Calculated properties

Crystal  Symmetry  System  Theory  Remark  Result
SiO2(101) surface (α-cristobalite) bearing 4.9 OH/nm² as single silanols  -  reaction La-O-H* + HfCl4 → La-O-HfCl3* + HCl (next cycle's ligand exchange; following O-H* + LaCp3 → O-La(C5H5)2* + CpH and then O-La(C5H5)2* + H2O → O-La(C5H5)(OH)* + CpH and then O-La(C5H5)(OH)* + H2O → O-La(OH)2* + CpH; the grafted La is bonded to two O and two OH of the surface), slab model with a 1.63 nm² lateral cell  HSE06-D3(BJ)//r2SCAN+rVV10  r2SCAN+rVV10 missed its lab check on barriers; a higher saddle may lie on the way; a lower path may exist; other bonds change too; the reference surface relaxed to a lower form  activation energy from the adsorbed state 2.04 eV; saddle-point energy relative to the separated reactants -0.65 eV; E_a,rev (from adsorbed products) 0.01 eV; overall activation energy, largest rise from any state to a later one, with desorption included 2.40 eV
tetragonal (P42/nmc) HfO2 with Si on 6.25% of the cation sites, with the dopants filling adjacent cation planes in turn, normal to the polar phase's b axis  -  stress-free, Hf30Si2O64 cell  r2SCAN+rVV10  not checked against measurements  bulk modulus K (VRH) 211 GPa; G_H 47 GPa
near-interfacial V_O in an amorphous Al2O3/In3GaZn2O8 bilayer, both layers amorphous  -  at a depth of 4.2 Å in amorphous Al2O3 from interface 1, 3-fold coordinated by Al  HSE06  one site in one model  total spin magnetization in charge state 0 0.00 Bohr magnetons; shortest Al-Al distance across the vacancy in charge state 0 2.74 angstrom
hexagonal cobalt  P6_3/mmc  suspended 0.46 nm diameter [2-1-10]-oriented nanowire, 4 atoms/cell  PBEsol  -  density of states at the Fermi level 1.51 states/(eV atom)
amorphous indium zinc oxide with an atomic In:Zn ratio of 5:1  -  O atom (of those within 4 Å) whose 1s level changes most at an O vacancy (charge +2)  r2SCAN  such values missed their lab check; a learned potential made the glass; some sites aren't minima in HSE06; some sites include a lasting rearrangement of the glass  ¹⁷O C_Q magnitude (mean of 8 sites) 3.17 MHz; unsigned ¹⁷O QCC (C_Q), min. over 8 sites 1.29 MHz; maximum magnitude of the ¹⁷O quadrupolar coupling constant C_Q over 8 sites 5.84 MHz; ¹⁷O NQCC (C_Q) magnitude scatter (1σ, N = 8 sites) 1.65 MHz
gas-phase reaction SnH2(NMe3) → SnH2 + NMe3  -  -  PBE0-D3(BJ)  -  R(Sn-N_LG) in the reactant, LG = leaving group 2.379 angstrom; Wiberg-Mayer bond order to the leaving group (total) 0.42; relaxed force constant of the dissociating bond 82 N/m; QTAIM charge of the leaving ligand in the reactant 0.10 e; electronic dissociation energy with fragments kept at their geometries in the reactant 117 kJ/mol
GaN (wurtzite), Si content 18.8% of cation sites, compensating cation vacancies 6.25% of cation sites  -  unstressed, one Ga36Si9N48 SQS, uniform polarity inversion across the flat-layer hexagonal state  r2SCAN  not checked against measurements  polarization reversal barrier 428.4 meV per formula unit; energy of the polarization-reversed state with respect to the starting state, for a fixed dopant arrangement 9.8 meV per formula unit; half of the polarisation reversal 2P_s along the c-axis 138.5 μC/cm2
the aqueous cleavage of the Si-O bond of Si(OH)3-OZr(OH)3 (a cluster model of a silicate of Zr) by HF  -  3 further explicit waters, etchant at 1 mol/L, associative path  PBE0-D3(BJ)/SMD//B3LYP-D4  this method missed its lab check; includes the metal's uptake of water; the metal may hold too few waters; forms with a further bridge, which can be much lower, were left out  Gibbs free energy of the reactant complex relative to the separated reactants at 25 °C -41.9 kJ/mol; free energy of TS1 (Si–F formation with H transfer) relative to the isolated reactants at 25 °C 27.9 kJ/mol; free energy of the adduct intermediate relative to the isolated reactants at 25 °C -13.4 kJ/mol; G_rel(TS2) at 25 °C (Si–O bond rupture, isolated reactants = 0) 8.3 kJ/mol; Gibbs free energy of the product complex relative to the separated reactants at 25 °C -18.3 kJ/mol
a-Si3N4 with an areal density of 4.3 per nm² for NH2 and 4.3 per nm² for NH  -  reaction N-H* + MoO2(acac)2 → N-MoO2(acac)* + Hacac (MoO2(acac)2 = bis(acetylacetonato)dioxomolybdenum), 2.33 nm² of surface per supercell  r2SCAN+rVV10  its edge-sharing tetrahedra may be unusually reactive; one patch of a glass that a learned potential made; the slab has a lower form  final-state (FS) bond length of the new Mo–N bond 1.94 angstrom
silicon-I  -  (Se_{Si} + Ge_{Si}) complex, charge +2, atom: Se with 3 Si at 2.49 Å and 1 Ge at 2.62 Å, part of the defect  r2SCAN ΔSCF  such values missed their lab check, which had only other elements; one k-point can split like atoms by about 0.3 eV; less sure, as charge may have moved towards the hole  Se 3d binding energy minus that of selenium substituting for silicon in charge state 0 1.23 eV; final-state contribution to the Se 3d core-level shift relative to Se on the Si site in charge state 0 0.10 eV
underdense amorphous InGaZnO4 of density 4.75 g/cm³  -  O atom (bonded to 1 Ga and 2 Zn; 3.78 Å from the defect) at interstitial H (charge +1; as a hydroxyl; nearest metals Zn at 2.4 Å, Zn at 2.4 Å, Ga at 2.7 Å, In at 2.9 Å and Zn at 3.4 Å)  r2SCAN  such values missed their lab check; a learned potential made the glass  ¹⁷O C_Q 4.10 MHz; asymmetry parameter of the nuclear quadrupole interaction 0.45
substrate-free HfO2 film with a thickness of 6 cation layers, cut parallel to the (001) plane of the polar Pca21 crystal  -  polar axis: c, cell: 1x2 (52 Å²), adsorbates: OH⁻ (positive face) and H⁺ (negative face), pairs per cell: 1  r2SCAN+rVV10  not checked against measurements  mean cation–anion bond length in cation layer 1 (numbered from the positively polarized face) 2.067 angstrom; mean cation–anion bond length in cation layer 2 (numbered from the positively polarized face) 2.126 angstrom; mean cation–anion bond length in cation layer 3 (numbered from the positively polarized face) 2.117 angstrom; mean cation–anion bond length in cation layer 4 (numbered from the positively polarized face) 2.120 angstrom; mean cation–anion bond length in cation layer 5 (numbered from the positively polarized face) 2.130 angstrom; mean cation–anion bond length in cation layer 6 (numbered from the positively polarized face) 2.057 angstrom
CoSi2  Fm-3m  free-standing 0.61 nm thick (111) film, 6 atomic layers, both faces Si-terminated and cut 0.77 Å above the next Co layer, with 8.2 Cl atoms/nm² adsorbed in an ordered layer on the top face, 300 K, current along [1-21]  RPBE on rescaled r2SCAN geometries  not checked against measurements  ballistic conductance per unit width 4.24 G₀/nm; ballistic conductance per unit cross-sectional area 0.528 ×10¹⁵ S/m²; ballistic conductance per unit area relative to bulk 0.662; ratio of electrical conductivity to that of the bulk for a common constant relaxation time 0.659; ballistic conductance normalised by that of the bare film for the same transport direction 0.524
orthorhombic hafnium disilicide  Cmcm  Si_{i} defect  RPBE + transition-state theory with r2SCAN vibrations  the same calculation in r2SCAN missed its lab check on diffusion in compounds  log₁₀ of the defect's own diffusivity parallel to a (cm²/s, not multiplied by defect concentration) at 300 °C -8.1
β-Ga2O3 (C2/m) with W on 1.67% of the Ga sites (6.3×10²⁰ cm⁻³)  -  periodic array of neutral dopants, site beside 6 O, at the undoped r2SCAN lattice, site symmetry m, no spin-orbit coupling  LAK on r2SCAN geometries  the same calculation in HSE06 missed its lab check; dopant states pin the Fermi level, so the carrier count is an estimate  computed dopant-induced band-gap change ΔE_g between host-derived band edges 0.060 eV
gas-phase dissociative ionization e⁻ + InMe2(SH) → InMe2 + SH⁺ + 2 e⁻  -  -  CCSD(T)//ωB97X-D3(BJ)  not checked against measurements  thermochemical threshold E_th(0 K) 13.76 eV